Simulation summary

[DFT-LDA] FeCr2Se4 (C2/m), -3% biaxial strain in the (010) plane: a = 11.75 Å, unit-cell parameter b = 3.339 Å, c = 5.731 Å, volumetric mass density = 7.797 g/cc, mean nearest-neighbor separation = 2.313 Å, minimum first-shell distance around Se = 2.290 Å [expt.: unstrained FeCr2Se4 (monoclinic, NiAs-related, C2/m): density = 5.71 g/cm³ (X-ray)]
[PET-OMat-S+D3(BJ) (machine-learned potential)] W2SSe3 (P3m1), under uniaxial strain of -1% in the [1-100] direction: E_strain = 1.157 meV/atom, stress along the uniaxial loading direction (positive for tension) = -1.938 GPa
[DFT (PBEsol)] In2AlN3 (P-3m1), under uniaxial strain of +2.4% in the [11-20] direction: calculated smallest valence-to-conduction band gap at the same k-point = 0.797 eV
[Stillinger-Weber (force field)] Hg5ZnSSe5 (Pm): VRH shear modulus G = 20.96 GPa, E_Hill = 56.04 GPa, ν (Hill average) = 0.337, longitudinal wave speed c_L in a polycrystal = 3.309 km/s, transverse elastic wave velocity in the polycrystal = 1.642 km/s, Debye temperature from elastic constants = 183.8 K